Simulation summary

Q: What does r²SCAN give for Te substituting for Br (site 4 of 5) in Y6NiBr10 (P-1) (1 in 20)?
A: The total magnetic moment per cell is 1 Bohr magnetons and the largest atomic spin magnetic moment is 0.103 Bohr magnetons.